Simulation summary

Task: estimate the HSE06 hybrid DFT result for Si-site Al complexed with H in the vicinity of the Si(001)–SiO₂ interface (z = 3.6 Å into Si, with z = 0 at interface 1) (remark: one site in one model; one charge is only metastable; the passivant doesn't stay bonded at the defect; this method missed its lab check).
Answer: (0/-2) charge transition level above the Si VBM 1.53 eV